{"formula": "AlF3", "case": "recoiling F atom, α-AlF3 structure, bonded to 2 Al, 176-atom cell at 0 K, kicked about 3° off [11-20], 39° from pointing at a bonded neighbour, on a line that passes 0.2 Å from the F atom 4.8 Å ahead, one trajectory after a recoil of 22.6 eV", "xc": "PBEsol on r²SCAN geometries", "remark": "not checked against measurements", "maximum potential energy along the trajectory relative to the perfect crystal [eV]": 17.07}